First-principles data

When Pb<sub>6</sub>SeTe<sub>5</sub> (P2/m) (+1.5% shear strain between [100] and [001]) is calculated with PBEsol, the energy relative to the unstrained structure is 1.017 meV/atom and the shear stress component is 0.684 GPa.